Calculated properties

At the r2SCAN level, a (121) slab of Al4Ag4Y3 [Immm, No. 71] shows a work function of 3.90 eV. According to r2SCAN, a (031) slab of ScO [Pmmn, No. 59] has a work function of 3.30 eV. At the r2SCAN level, a (111) slab of ReWTa2 [Fm-3m, No. 225] shows a work function of 3.92 eV. At the r2SCAN+rVV10 level, a (110) slab of Bi2InTe [P4/mmm, No. 123] shows a work function of 4.28 eV. At the r2SCAN level, a (111) slab of Be3Rh4Ti [P4/mmm, No. 123] shows a work function of 4.43 eV. According to r2SCAN, the (10-10) surface of Zr5Sb3 [P63/mcm] has a work function of 4.09 eV. At the r2SCAN level, a (101) slab of CuMg2 [Fddd, No. 70] shows a work function of 3.89 eV. At the r2SCAN level, a (210) slab of IrTa4 [I4/m, No. 87] shows a work function of 4.46 eV. According to r2SCAN, a (11-26) slab of Zn6Nb7 [R-3m, No. 166] has a work function of 4.14 eV. According to r2SCAN, a (103) slab of Pt5BaSi2 [Immm, No. 71] has a work function of 3.91 eV. According to r2SCAN, a (113) slab of GaAu5Mg [P4/mmm, No. 123] has a work function of 4.71 eV. At the r2SCAN level, the (100) surface of Hf4NiGe4 [C2/m] (no spin) shows a work function of 4.26 eV.